Calculated properties

| crystal | space group | system | theory | result | experiment |
|---|---|---|---|---|---|
| B8 BaO | - | - | r²SCAN | minimum optical phonon frequency ω<sub>min</sub> at the Γ point (imaginary modes negative) 79.17 1/cm; ε<sub>∞</sub> (isotropic average) 4.179; long-wavelength index of refraction (isotropic average) 2.044; refractive index difference n<sub>e</sub> − n<sub>o</sub> 0.046 | BaO (Fm-3m): electronic permittivity 3.9 (square of refractive index); BaO (rock-salt, Fm-3m): refractive index 1.98 (at 589 nm) |
| Ag<sub>2</sub>CdSnS<sub>3</sub>Se | Cm | - | r²SCAN | minimum optical phonon frequency ω<sub>min</sub> at the Γ point (imaginary modes negative) 31.95 1/cm | - |
| PbGeSi<sub>6</sub> | Cm | - | HSE06 | minimum optical phonon frequency ω<sub>min</sub> at the Γ point (imaginary modes negative) 55.63 1/cm | - |
| V<sub>3</sub>Mo<sub>5</sub> | P4/mmm | at 16 gigapascals | r²SCAN | minimum optical phonon frequency ω<sub>min</sub> at the Γ point (imaginary modes negative) 74.23 1/cm | - |